Simulation summary

Compound; Space group; Case; Functional; Remark; Result
Si₃H₈* dissociation to SiH₃SiH₂SiH₂* + H* over Cl-precovered (10.3 nm⁻²), Si-terminated C54-TiSi₂(111); -; in-plane cell area 1.36 nm²; RPBE//rev-vdW-DF2; "the surface itself rearranges; the layer rearranges into a lower form than its reference; an adsorbed state may be short-lived; the layer has a lower arrangement that the search missed; counts from the reactant's rearranged layer; the top may be too high, as its layer is in a higher form than the reactant's; may include a further rebuilding of the surface"; reverse barrier referenced to the products adsorbed separately 1.84 eV
Al-Lu compound Al₃Lu; Pm-3m, #221; -; PBEsol + defect scattering theory; "not checked against measurements; this defect holds the excess only below a site fraction of about 6e-09 at 400 °C"; dilute-limit residual resistivity increase per at.% of excess Lu, off-stoichiometry accommodated by vacancies on the Al sublattice 44.0 micro-ohm cm
Cu₃AsSe₄; I-42m, #121; r2SCAN-relaxed structure; r2SCAN + spin-orbit coupling + Boltzmann transport with a constant mean free path; "the same calculation in r2SCAN missed its lab check; a component's sign depends on the scattering that is assumed"; "low-field ordinary Hall constant at 295 K for a field applied along the a direction (positive if hole-like) 10.0 ×10⁻¹⁰ m³/C; ordinary Hall coefficient R0 in the low-field limit (T = 295 K, H ∥ c, negative for electrons) -0.093 ×10⁻¹⁰ m³/C; ordinary Hall coefficient R0 in the weak-field limit at 295 K, averaged over directions (negative for electron-like carriers) 6.66 ×10⁻¹⁰ m³/C"
LuCoGa5; P4/mmm; r2SCAN structure; DFT-HSE06; -; "Sharvin conductance per unit area through the (001) plane 0.339 ×10¹⁵ S/m²; Sharvin conductance per unit area through the (100) plane 0.489 ×10¹⁵ S/m²; Sharvin conductance per unit area through the (110) plane 0.526 ×10¹⁵ S/m²; Sharvin conductance per unit area through the (101) plane 0.467 ×10¹⁵ S/m²; Sharvin conductance per unit area through the (111) plane 0.499 ×10¹⁵ S/m²"